Calculated properties

Zr-substituted SrZrO₃ perovskite (1 Zr replacing Sr, 1 Sr vacancy, 8-f.u. cell), lowest-energy arrangement found, fully relaxed cell, space group Pmm2, pseudocubic a ≤ b ≤ c; PBEsol on r²SCAN+rVV10 geometries (remark: not checked against measurements); a-axis Born effective charge averaged over the O atoms -2.83 e; average O Born charge Z* parallel to b -2.72 e; mean Born effective charge Z*cc of O -2.71 e